crystal & symmetry & theory & permittivity at 633 nm (ε1) & permittivity at 633 nm (ε2) \\
\hline
monoclinic Au2 Co1 La4 & C2/m & r²SCAN & -5.6 & 17 \\
monoclinic As1 Ba2 Pt6 Zn1 & C2/m & r²SCAN & 6.3 & 20 \\
tetragonal Cu1 Rh1 Ti1 Zn1 & I$\bar{4}$m2 & r²SCAN & 5.0 & 27 \\
Ca2Ru2Si2B & C2/m & r²SCAN & 2.8 & 14 \\
hexagonal As1 Pd6 Sn2 & P$\bar{6}$2m & r²SCAN & -6.4 & 24 \\
tetragonal Ga1 Ru1 Sr1 Zn2 & P4/mmm & r²SCAN & 8.9 & 5.0 \\
Ti$_{2}$InC MAX phase & - & r²SCAN & 6.8 & 23 \\
Hf4NbC4 & I4/m & r²SCAN & 3.8 & 17 \\
rhombohedral Ca3 Pt7 Zn2 & R$\bar{3}$m & r²SCAN & -5.8 & 22 \\
rhombohedral Ba3 Cu1 Pt8 & R3m & r²SCAN & -1.4 & 23 \\
rhombohedral Au1 In4 Ir2 & R$\bar{3}$m & r²SCAN & -4.4 & 18 \\
NiPdGa & Cm & r²SCAN & -7.4 & 21 \\